1. c-BN:C (F-43m) with C_N on 1.56% of N sites, 1.3×10²¹ cm⁻³, neutral dopant in a 3m configuration, repeated periodically, cell clamped at the dopant-free r2SCAN lattice, SO coupling ignored: HSE06 on r2SCAN geometries (remark: not checked against measurements; another form is close in energy, and other methods may prefer it) magnetic moment per dopant 1 μB, magnetic moment on C 0.25 μB, magnetic moment on C's neighbors 0.12 μB
2. rutile GeO2 (P42/mnm) with Ta at 6.25% of the Ge positions and a dopant density of 2.2 × 10²¹ /cm³, periodic neutral impurities, r2SCAN lattice of the undoped host, spin-orbit coupling neglected: TASK on r2SCAN geometries (remark: not checked against measurements) magnetic moment per dopant 1 μB, magnetic moment on Ta 0.76 μB, magnetic moment on Ta's neighbors -0.12 μB
3. F-43m InP containing 3.1×10²⁰ cm⁻³ of Pb_In defects (1.56% of In sites), periodic dopant array, charge state q = 0, cell fixed to the undoped r2SCAN+rVV10 lattice, no SOC: r2SCAN (remark: not checked against measurements) magnetic moment per dopant 0.92 μB, magnetic moment on Pb 0.13 μB, magnetic moment on Pb's neighbors 0.40 μB
4. heavily vanadium-doped 3C-SiC (F-43m, doping concentration 3.0×10²¹ cm⁻³, 6.25% Si-site substitution), neutral dopant in a -42m configuration, repeated periodically, cell clamped at the dopant-free r2SCAN lattice, SO coupling ignored: LAK on r2SCAN geometries (remark: not checked against measurements; another form is close in energy, and other methods may prefer it) magnetic moment per dopant 1 μB, magnetic moment on V 0.99 μB, magnetic moment on V's neighbors -0.09 μB
5. Zn2SnO4 (P4122), with 12.5% of Sn replaced by W (1.5 × 10^21 cm^-3), periodic neutral impurities, r2SCAN lattice of the undoped host, spin-orbit coupling neglected: LAK on r2SCAN geometries (remark: not checked against measurements; dopant states pin the Fermi level, so the carrier count is an estimate) magnetic moment per dopant 1.92 μB, magnetic moment on W 1.51 μB, magnetic moment on W's neighbors 0.07 μB
6. Nb-doped MgZnO2 (Pmc2₁), 12.5% Nb_Zn, 2.6×10²¹ cm⁻³, ordered alloy, neutral dopant supercell, cell not relaxed after doping (undoped r2SCAN lattice), m site, no spin-orbit: LAK on r2SCAN geometries (remark: not checked against measurements; the host is distorted throughout the cell; another form is close in energy, and other methods may prefer it) magnetic moment per dopant 1 μB, magnetic moment on Nb 0.79 μB, magnetic moment on Nb's neighbors 0.04 μB
7. cubic In2O3 (space group Ia-3) in which Pb replaces 3.12% of the In atoms (9.5×10²⁰ cm⁻³), neutral dopant in a periodic supercell, site coordinated by 6 O, undoped r2SCAN lattice parameters, site symmetry 2, without SOC: TASK on r2SCAN geometries (remark: not checked against measurements; another form is close in energy, and other methods may prefer it; its carriers are neither clearly free nor bound) magnetic moment per dopant 0.87 μB, magnetic moment on Pb 0.28 μB, magnetic moment on Pb's neighbors 0.45 μB
8. HfS2 (P-3m1) with Nb on 11.1% of the Hf sites (1.7×10²¹ cm⁻³), bulk layered crystal, periodic array of neutral dopants, at the undoped r2SCAN+rVV10 lattice, no spin-orbit coupling: LAK on r2SCAN+rVV10 geometries (remark: not checked against measurements; its carriers are neither clearly free nor bound) magnetic moment per dopant 1 μB, magnetic moment on Nb 0.65 μB, magnetic moment on Nb's neighbors -0.01 μB
9. Al-doped 4H-SiC (P6₃mc, 0.781% of C sites substituted, 3.8×10²⁰ cm⁻³), neutral dopant in a periodic supercell, quasi-cubic site with 4 Si neighbors, undoped r2SCAN lattice parameters, 3m site symmetry, without SOC: r2SCAN (remark: not checked against measurements; another form is close in energy, and other methods may prefer it) magnetic moment per dopant 1 μB, magnetic moment on Al 0.13 μB, magnetic moment on Al's neighbors 0.20 μB
10. 2H-MoTe2 (P63/mmc) with F on 2.08% of the Te sites (5.4×10²⁰ cm⁻³), bulk layered crystal, periodic array of neutral dopants, at the undoped r2SCAN+rVV10 lattice, site symmetry m, no spin-orbit coupling: LAK on r2SCAN+rVV10 geometries (remark: not checked against measurements; another form is close in energy, and other methods may prefer it) magnetic moment per dopant 1 μB, magnetic moment on F 0.03 μB, magnetic moment on F's neighbors 1.12 μB
11. cubic ZnS (F-43m) with In on 6.25% of the Zn sites (1.6×10²¹ cm⁻³), periodic array of neutral dopants, at the undoped r2SCAN lattice, no spin-orbit coupling: HSE06 on r2SCAN geometries (remark: not checked against measurements) magnetic moment per dopant 1 μB, magnetic moment on In 0.34 μB, magnetic moment on In's neighbors 0.38 μB
12. Zn2SnO4 (P4122), with 6.25% of Zn replaced by Ta (1.5 × 10^21 cm^-3), neutral dopant in a periodic supercell, site coordinated by 6 O, undoped r2SCAN lattice parameters, site symmetry 1, without SOC: TASK on r2SCAN geometries (remark: not checked against measurements; its carriers are neither clearly free nor bound) magnetic moment per dopant 0.98 μB, magnetic moment on Ta 0.73 μB, magnetic moment on Ta's neighbors 0.00 μB
13. α-Ga2O3 (R-3c) with Ta on 6.25% of the Ga sites (2.6×10²¹ cm⁻³), periodic array of neutral dopants, at the undoped r2SCAN lattice, no spin-orbit coupling: LAK on r2SCAN geometries (remark: not checked against measurements; dopant states pin the Fermi level, so the carrier count is an estimate) magnetic moment per dopant 1.76 μB, magnetic moment on Ta 1.24 μB, magnetic moment on Ta's neighbors 0.04 μB
14. β-Ga2O3 (C2/m) with 4.17% V occupancy of the Ga sublattice (N_V = 1.6×10²¹ cm⁻³), ordered neutral dopants, site CN = 6 (O neighbors), undoped-host lattice (r2SCAN), site sym. m, w/o SOC: r2SCAN (remark: not checked against measurements) magnetic moment per dopant 2 μB, magnetic moment on V 1.85 μB, magnetic moment on V's neighbors -0.03 μB
15. 2H-MoSe2 (P63/mmc) substitutionally doped with fluorine to 3.2×10²⁰ cm⁻³ (1% of the selenium sites), bulk, supercell with neutral dopants, fixed undoped r2SCAN+rVV10 lattice, Wyckoff site symmetry m, spin-orbit coupling omitted: LAK on r2SCAN+rVV10 geometries (remark: not checked against measurements; another form is close in energy, and other methods may prefer it) magnetic moment per dopant 1 μB, magnetic moment on F 0.04 μB, magnetic moment on F's neighbors 1.01 μB
16. heavily beryllium-doped 3C-SiC (F-43m, doping concentration 1.5×10²¹ cm⁻³, 3.12% Si-site substitution), neutral dopant in a 3m configuration, repeated periodically, cell clamped at the dopant-free r2SCAN lattice, SO coupling ignored: r2SCAN (remark: not checked against measurements; another form is close in energy, and other methods may prefer it; its carriers are neither clearly free nor bound) magnetic moment per dopant 0.90 μB, magnetic moment on Be 0.03 μB, magnetic moment on Be's neighbors 0.37 μB